Simulation summary

Crystal & Symmetry & Functional & Wavelength of the reflectance dip [nm] & Minimum reflectance of the dip [%] \\
\hline
Ba$_{2}$In$_{2}$Ge$_{2}$As & No. 12 & r2SCAN meta-GGA & 420 & 46 \\
Y$_{2}$RuAg$_{2}$ & No. 139 & r2SCAN meta-GGA & 390 & 39 \\
InSn4Te5 & Immm & r2SCAN+rVV10 & 490 & 64 \\
La$_{4}$SiAs$_{2}$S & No. 10 & r2SCAN+rVV10 & 540 & 28 \\
Y2RuIrZn & Imm2 & r2SCAN meta-GGA & 490 & 44 \\
Zr$_{3}$Te$_{4}$ & No. 176 & r2SCAN+rVV10 & 720 & 32 \\
La$_{4}$GeS$_{3}$ & No. 166 & r2SCAN+rVV10 & 660 & 23 \\
Hf$_{2}$ZrPtAu$_{2}$Al$_{3}$ & No. 38 & r2SCAN meta-GGA & 480 & 47 \\
BiU$_{3}$O$_{4}$ & No. 123 & r2SCAN+U & 480 & 23 \\
Sc$_{2}$PO & No. 166 & r2SCAN meta-GGA & 550 & 27 \\
L21 InAg$_2$Sm & - & r2SCAN meta-GGA & 400 & 44 \\
Sr$_{2}$ScAu$_{4}$Ga$_{3}$ & No. 115 & r2SCAN meta-GGA & 550 & 58 \\
Ca2Zn4Ga3Sn & P-4m2 & r2SCAN meta-GGA & 600 & 54 \\
Mg3Rh2IrSn3 & P-62m & r2SCAN meta-GGA & 430 & 37 \\
Sc$_{2}$PTe$_{2}$ & No. 166 & r2SCAN+rVV10 & 580 & 26 \\
La2RhTe & R-3m & r2SCAN+rVV10 & 660 & 31 \\